First-principles data

Task: estimate the HSE06 result for the Nb_{Hf} defect in monoclinic HfO2 (P2_1/c, No. 14) (charge 0, spin 1/2, about C1 symmetry, nucleus: O with 1 Nb at 2.00 Å and 2 Hf at 2.07 to 2.13 Å, 2.0 Å from the atom with the most spin).
Answer: ¹⁷O principal hyperfine coupling constant (smallest in magnitude) -3.18 MHz, intermediate-magnitude principal value of the ¹⁷O hyperfine tensor 6.18 MHz, ¹⁷O HFC principal value A_ii (greatest in magnitude) 9.54 MHz and core-polarisation term of the isotropic ¹⁷O HFCC 0.40 MHz